Formula; Symmetry; System; expt.; Functional; Result
La3ScO6; Amm2; neutral antisite Sc on the La sublattice (site 2 of 2), 30-atom supercell, elemental reference states; -; r2SCAN meta-GGA; defect formation enthalpy ΔHf 0.74 eV
Sc3NiGa3Si2; P31m; -; -; r2SCAN meta-GGA; "unit-cell parameter a 6.527 Å; lattice parameter c 3.950 Å"
ZnSe(010) slab; Pmmn; 12.3 Å thick layer; ZnSe (F-43m): band gap 2.7 eV (p-type); r2SCAN+D3(BJ); calculated energy band gap 2.17 eV
ZnIn2SnSb4(100) slab; I-42m; 16.0 Å thick layer; -; HSE06 hybrid DFT; ionisation energy 5.19 eV